First-principles data

low-density amorphous structure of InGaZnO4 at 5.24 grams per cubic centimetre, O atom (bonded to 1 In, 1 Ga and 2 Zn; to 1 Ga and 2 Zn without the defect; 3.26 Å from the defect) at interstitial H (charge +1; as a hydroxyl; nearest metals Zn at 2.4 Å, Zn at 2.4 Å, Zn at 2.7 Å, In at 2.8 Å and Ga at 2.9 Å) by HSE06 on r2SCAN geometries (remark: such values missed their lab check; a learned potential made the glass; includes a lasting rearrangement of the glass) → ¹⁷O QCC (C_Q) 1.63 MHz